Compound & Space group & Method & Result \\
\hline
MnMo2O7 & R-3 & a learned potential, quasi-harmonic to first order, on a structure that the potential relaxed and DFT didn't & average linear thermal expansion coefficient at 300 K (machine-learning potential) 16.5 ppm/K; MLIP-predicted mode-averaged Gruneisen parameter at T = 300 K 0.30; constant-volume temperature derivative of pressure at 300 K from a machine-learned force field 0.48 MPa/K; linear thermal expansion coefficient along the a axis at 300 K from a machine-learning potential 28.5 ppm/K; linear thermal expansion coefficient along the b axis at 300 K from a machine-learned potential 28.5 ppm/K; thermal expansion coefficient along the c axis at 300 K from a machine-learned potential -7.6 ppm/K \\
monoclinic MgSn$_{2}$F$_{6}$ & P2$_{1}$/c, no. 14 & a learned potential, quasi-harmonic to first order, on a structure that the potential relaxed and DFT didn't & average linear thermal expansion coefficient at 300 K (machine-learning potential) 33.8 ppm/K; constant-volume temperature derivative of pressure at 300 K from a machine-learned force field 1.07 MPa/K \\